SrPbScBiO6 (R3, rhombohedral) by SevenNet-l3i5+D3(BJ) (machine-learned potential) (remark: doubtful: the cell and its end members may not have kept one structure) => excess enthalpy over a mechanical mixture of R-3 Sr2ScBiO6 and R-3 Pb2ScBiO6 0.196 meV atom⁻¹